## Al$_3$InSb$_4$ (aluminum indium antimonide) in P$\bar{4}$3m
DFT (LDA) results
remark: doubtful: it includes the strain energy of another functional's geometry
energy of mixing from AlSb and InSb in the F-43m structure: 4.221 meV/atom

## AlInSb2 in P-4m2
DFT (LDA) results
remark: doubtful: it includes the strain energy of another functional's geometry
energy of mixing from AlSb and InSb in the F-43m structure: 6.313 meV/atom